Computed values

otherwise hydrogen-terminated Si(111) surface, band of the Si-H stretch of SiH3 bonded to Si (one mode per cell) at the reacting site after the step Si2H6(g) → Si2H5* + H* (at two neighbouring top atoms (bare Si and bare Si)), 1.2 nm² cell by rev-vdW-DF2 (remark: the product may have lower forms) → harmonic wavenumber 2148 cm-1
Rh(MeCp)(chd) adsorbed on Rh(111) precovered with 10.2 H per nm², 1.57 nm² cell, chd: 1,3-cyclohexadiene by rev-vdW-DF2 (remark: this method missed its lab check on clean surfaces) → surface binding energy of the adsorbate, E_b (negative if bound) -1.22 eV, adsorption energy penalty vs. the clean surface (positive = weaker binding) 0.13 eV
non-polar Pbcn phase of Hf₀.₇₅Zr₀.₂₅O₂ with 6.25% of the cations replaced by Gd and 1.56% of the O sites vacant for charge compensation, stress-free, one quasi-random Hf23Zr7Gd2O63 cell by r2SCAN+rVV10 (remark: not checked against measurements) → minimum pseudocubic lattice parameter 4.983 angstrom, intermediate axis length of the pseudocubic unit cell 5.212 angstrom, long-axis lattice parameter of the pseudocubic cell 5.679 angstrom
amorphous InGaZnO_x (In/Ga/Zn molar ratio 2/1/3), O atom (bonded to 2 In and 1 Zn; 2.39 Å from the defect) at interstitial H (charge -1; as H on metal; nearest metals Zn at 1.6 Å, In at 1.9 Å, In at 3.1 Å, In at 3.3 Å and Zn at 3.5 Å) by LAK on r2SCAN geometries (remark: such values missed their lab check; a learned potential made the glass; usually not the lowest form at this charge) → C_Q(¹⁷O) 4.52 MHz
adsorbed Si(CH₃)₂(CHCH₂) splitting into adsorbed Si(CH₃)₂ and CH₂CH on θ-CuAl₂(101) (Al/Cu-terminated) by rev-vdW-DF2 → length of the breaking C-Si bond in the transition state 2.79 angstrom, rigid-slab imaginary frequency at the first-order saddle point, given as a positive number 49 cm-1, Q_ads^TS (Bader, net) -0.60 e, ZPE correction to the forward barrier -0.02 eV
O vacancy with 2 N in place of 2 O beside it near the interface of monoclinic HfO2(001) on amorphous SiO2, 0.2 Å into the monoclinic HfO2 from interface 1 by HISS (remark: one site in one model; a metastable level in HSE06; involves a charge at which two N have bonded as N2 or its anion; the defect moves or rebonds away from this site; its depth differs with its charge; the same calculation in HSE06 missed its lab check) → (+6/+5) charge transition level above the VBM of monoclinic HfO₂ 3.33 eV
β-Si3N4(0001) with 6.0 OH and 6.0 NH per nm², C atom (bonded to 3 H and C; 1.8 Å above the adsorbate-free surface's top heavy atom; one of 2 alike) of intact adsorbed GaEt3, coverage 0.67 per nm² by HSE06 ΔSCF on r2SCAN+rVV10 geometries (remark: not checked against measurements; the surface is metastable, as it has a lower form) → ΔBE(C 1s) vs. C bonded to 3 H and C in GaEt3(g) -0.80 eV
Ni replacing Si at the (112)[11̄0] STGB in C11b WSi₂, one solute atom per 0.82 nm² by DFT-r2SCAN (remark: not checked against measurements) → ΔW_sep per solute atom (Rice-Wang), solute at the most stable site of either fracture surface, negative for embrittlement 0.79 eV, change in the Griffith work of interfacial separation due to the solute (most stable site on either fracture surface) 0.15 J m-2, E(solute at its most stable site on either fracture surface) − E(solute substituted in bulk WSi₂) -0.17 eV
substitutional nitrogen (N_O) near the interface in an amorphous HfO₂-on-InGa₃Zn₂O₈ stack, both layers amorphous, 2.3 Å into the amorphous InGa3Zn2O8 from interface 1, at a site bonded to 2 Ga + 1 In by HISS (remark: one site in one model; a metastable level in HSE06; the glass itself may hold the carrier; includes a wider rearrangement of the stack; not converged with the cell's size; its depth differs with its charge; the same calculation in HSE06 missed its lab check) → thermodynamic charge-state transition energy (+4/+3) measured from the valence band top of amorphous InGa₃Zn₂O₈ 2.96 eV
bare Al(111), ordered monolayer of the thiol C11H24S (R-SH → RS* + ½ H2, R = undecyl), 3.63 molecules per nm², 1 per cell by optB88-vdW on rev-vdW-DF2 geometries (remark: not checked against measurements; noisy by about 0.05 eV) → work function of the unfunctionalized surface 4.23 eV
amorphous La2Si2O7, reaction Si-O + NH3 → Si-NH2 + H-O of one molecule with one Si-O bond, at one 1.61 Å bond picked as typical, with the attacked Si bonded to 4 O, and the leaving O to 1 Si and 2 La at angles of 95° and 139° to the bond by PBE0-D3(BJ) on r2SCAN+rVV10 geometries (remark: the same calculation in r2SCAN+rVV10 missed its lab check on reaction energies; a learned potential made the glass; other bonds change too; the search is unsure in glasses with a metal; the attacked bond doesn't fully break) → reaction energy ΔE referenced to the isolated molecule and the bare glass, negative if favorable 0.79 eV
monoclinic HfO₂ (P2₁/c), V(O)–V(Hf) center, on the O site with 3 Hf neighbours at a mean 2.08 Å, net spin 0 μB at charge -2 and 1 μB at charge -3, in a metastable form at charge -2 by DFT-r2SCAN (remark: the host also self-traps holes; such barriers missed their lab check, and real ones can be far lower) → classical activation energy for hole capture at charge -3, from the CC diagram 2.15 eV, non-radiative hole-capture barrier by Marcus theory, starting from charge state -3 2.15 eV
C-type Y₂O₃, F(O)–Al(Y) center, charge 0, C1 symmetry, local vibrational mode: the highest of 2, mainly a stretch of O-Al by HSE06 at r2SCAN's lattice (remark: its lab check passed, but had no case like this; may lie within the host's longitudinal optical band) → harmonic wavenumber 648 cm-1
elementary reaction cyclo[CHCHCHCHCHCHCHCH]_ads → cyclo[CCHCHCHCHCHCHCH]_ads + H_ads over Al/Cu-terminated eta2-CuAl(001) (axis setting b < c < a) by r2SCAN+rVV10//rev-vdW-DF2 (remark: not checked against measurements) → ΔE_rxn (species adsorbed separately) 0.94 eV
gaseous TiCl2(OEt), name: dichloro(ethoxo)titanium by binary-encounter-Bethe (BEB) theory on Hartree-Fock orbitals with an ωB97M-V threshold (remark: not checked against measurements) → ionization rate constant K_iz for Maxwellian electrons at T_e = 2 eV 2.6e-16 m³/s, ionization rate constant K_iz for Maxwellian electrons at T_e = 3 eV 2.4e-15 m³/s, ionization rate constant K_iz for Maxwellian electrons at T_e = 5 eV 1.8e-14 m³/s
amorphous ternary oxide containing indium and zinc in a mole ratio of 1 to 5, O atom (bonded to 5 Zn at 2.02 to 2.16 Å), defect-free, quenched sample 5 by LAK on r2SCAN geometries (remark: such values missed their lab check; a learned potential made the glass) → C_Q(¹⁷O) 2.16 MHz
AbbA BccB → AbbA CaaC sliding of GaSe-type Ga₂SSe (S-Ga-Ga-Se from the bottom) on GaSe-type Ga₂SSe (Se-Ga-Ga-S from the bottom), sites lettered from the bottom, anions in capitals by r2SCAN+rVV10 (remark: not checked against measurements; the shear stress is rough) → max. interlayer shear stress 303 MPa
clean Cu₂O(111), N atom (bonded to 2 C and Si, and to Cu of the surface) of intact adsorbed SiMe2(NMe2)2, coverage 0.81 per nm² by PBEsol ΔSCF on r2SCAN+rVV10 geometries (remark: not checked against measurements; another termination may be more stable; the surface is metastable, as it has a lower form) → N 1s photoemission peak shift on the binding-energy scale, taking N coordinated to 2 C and one Si in vapor-phase SiMe2(NMe2)2 as zero 1.24 eV
substrate-free Hf₀.₅Zr₀.₅O₂ film 8 cation layers thick, cut parallel to the (112) plane of the tetragonal P42/nmc crystal, indexed on a 3.6 × 3.6 × 5.2 Å cell, Hf and Zr in alternate planes, with 2 H2O taken up on each face per 37 Å² cell by r2SCAN on r2SCAN+rVV10 geometries (remark: not checked against measurements; it may have no barrier to the lower form; sensitive to the arrangement of H; only metastable) → absolute vacuum-level difference between the two surfaces 0.46 eV
amorphous ternary oxide containing indium and gallium in a mole ratio of 3 to 1, In atom (bonded to 5 O at 2.04 to 2.21 Å), defect-free, quenched sample 8 by LAK on r2SCAN geometries (remark: such values missed their lab check, which had only other elements; a learned potential made the glass; the sign means little, as η is near 1) → C_Q (e²qQ/h) of ¹¹⁵In -185 MHz
aqueous cleavage of the B-N bond of B(NH₂)₂-NHB(NH₂)₂ (a cluster model of boron nitride) by water, 3 further explicit waters, in pure water, associative path by r2SCAN-D4/SMD//B3LYP-D4 (remark: this method missed its lab check; the change with temperature is unreliable) → log10 of the reaction rate per bond in 1/s from the Eyring equation for pure water at 80 °C -0.8, log10 of the reaction rate per bond in 1/s from the Eyring equation for pure water at 160 °C 0.1
(111) surface of iridium with 25% of its fcc hollows occupied by oxygen in a 2×2 superstructure, C atom (bonded to H and 2 C; one of 2 alike) of intact adsorbed (1,3-cyclohexadiene)(methylcyclopentadienyl)iridium, coverage 0.98 per nm² by r2SCAN ΔSCF on r2SCAN+rVV10 geometries (remark: not checked against measurements; partly dissociated, with a bond stretched by over 18%; a bond of the surface opens) → core-level C 1s binding-energy shift (relative to C bonded to H, 2 C and Ir in gaseous Ir(MeCp)(chd), C-C 1.42 to 1.43 Å, C-Ir 2.27 Å, after adding the adsorbate-free surface's work function) -1.22 eV, initial-state part of the C 1s shift (relative to C bonded to H, 2 C and Ir in gaseous Ir(MeCp)(chd), C-C 1.42 to 1.43 Å, C-Ir 2.27 Å, after adding the adsorbate-free surface's work function) 1.02 eV, final-state (screening) part of the C 1s shift (relative to C bonded to H, 2 C and Ir in gaseous Ir(MeCp)(chd), C-C 1.42 to 1.43 Å, C-Ir 2.27 Å, after adding the adsorbate-free surface's work function) -2.24 eV
zincblende GeSi (F4̄3m), Nb(Ge) by r2SCAN with HSE06 band edges (remark: a charge may not be stable; unreliable, as a larger cell changes the relaxation energy greatly) → d_FC (electron capture, initial charge state 0) 0.19 eV
sphalerite ZnSe, Hᵢ, net spin 1 μB at charge 0 and 0 μB at charge -1 by r2SCAN + one-dimensional multiphonon theory with HSE06 coupling (remark: one charge is never the lowest (negative U); one vibration describes it poorly; such values missed their lab check badly, and real capture can be far faster) → direct multiphonon electron capture cross-section at 300 K, charge state 0 1.4e-13 cm²